Formula  Case  Functional  Remark  Soft-mode frequency (E ∥ a) [cm^-1]  Frequency of the soft mode polarized along b [cm^-1]  Soft-mode frequency along the c axis [cm^-1]  Soft-mode fraction of the ionic dielectric constant along a  Ratio of the soft-mode dielectric strength to the ionic permittivity along b  Proportion of the ionic dielectric response along c arising from the soft phonon
perovskite BaTiO$_{3}$ with 4 Ba replaced by La and 4 Ti by Sc in a supercell of 8 formula units  one SQS supercell, zero stress, Cc symmetry, a$_{pc}$ ≤ b$_{pc}$ ≤ c$_{pc}$  r2SCAN+rVV10  this method missed its lab check; the cell is polar, so this may be a frozen ferroelectric's response  146  146  81  0.12  0.12  0.10
perovskite SrZrO$_{3}$:Mg,W (1 Mg_Zr + 1 W_Zr per 8 f.u.)  most favorable arrangement found, cell and ions relaxed, space group P$\bar{1}$, referred to pseudo-cubic axes a ≤ b ≤ c  DFT-PBEsol  the same calculation in r2SCAN+rVV10 missed its lab check; its force constants are noisier than usual  84  76  132  0.17  0.15  0.16